When a neutral fluorine vacancy defect in lithium hexafluorotitanate (Li₂TiF₆) (P3̄1m) (27-atom supercell, referenced to the pure elements) is calculated with LDA (remark: doubtful: it includes the strain energy of another functional's geometry), the defect formation energy is 5.47 eV.

We ran PET-OMAD-S (machine-learned potential) on a neutral germanium vacancy defect (site 2 of 3) in Ge3 Si5 Sn4 (Pm) (24-atom supercell, referenced to the pure elements) and found that its defect formation energy is 1.69 eV.

When a neutral interstitial nitrogen atom in Hf4 Mg1 Zr5 (P4/mmm) (40-atom supercell, referenced to the pure elements) is calculated with r²SCAN (remark: doubtful), the defect formation energy is -4.11 eV.

When a neutral In vacancy (site 2 of 4) in In6N2P3As (Cm) (36-atom cell, from the pure elements) is calculated with r2SCAN+D3(BJ)-ATM, the defect formation energy is 3.00 eV.